DFT results

Task: estimate the WC result for Ru2AlSn in P4/mmm (remark: doubtful: it includes the strain energy of another functional's geometry).
Answer: excess enthalpy over a mechanical mixture of Pm-3m RuAl and Pm-3m RuSn 2.196 meV per atom